Calculated properties

With PBE0, we obtain for a Sb-on-Se substitution in trigonal Zn3SSeTe (P3m1) (substituted fraction x = 1/4) (remark: doubtful: the k-mesh, or the interpolation on it, may be too coarse) a calculated widest gap near the Fermi level of 1.302 eV.
Calculations on trigonal ordered W0.25Mo0.75Se0.5Te1.5 (P3m1) with HSE06 hybrid DFT yield a calculated widest gap near the Fermi level of 0.561 eV and a calculated gap between filled and empty levels of 0.561 eV.